crystal & space group & system & theory & cell volume per atom [Å^3/atom] \\
\hline
Na$_3$CrI$_6$ & P-31c, trigonal & - & PBEsol & 35.4 \\
VCo5Ga6 & Immm & +1% biaxial strain in the (010) plane & SevenNet-l3i5 (machine-learned potential) & 12.4 \\
Ti$_4$PtS$_{10}$ & C2/m, monoclinic & (001)-plane biaxial strain: +1% & rev-vdW-DF2 & 19.1 \\
Cd$_2$Zn$_4$Se$_3$Te$_3$ & P3m1, trigonal & - & HSE06 & 27.9 \\